DFT results

aluminum arsenate [P3121]; r2SCAN; rms displacement along one axis (O, 0 K) 6.3 pm; rms displacement along one axis (O, 300 K) 11.6 pm; rms displacement along one axis (Al, 0 K) 4.6 pm; rms displacement along one axis (Al, 300 K) 8.6 pm; rms displacement along one axis (As, 0 K) 3.8 pm; rms displacement along one axis (As, 300 K) 8.4 pm